Computed values

HSE06 run on β-Si3N4 in P63/m, Si on N's site next to Ti on Si's site, charge 0, spin 1/2, on the N site with 3 Si at a mean 1.73 Å, about Cs symmetry finished: total spin-up minus spin-down population of the N atoms = 0.08 electrons, total spin-up minus spin-down population of the Si atoms = 0.05 electrons, total spin-up minus spin-down population of the Ti atoms = 0.87 electrons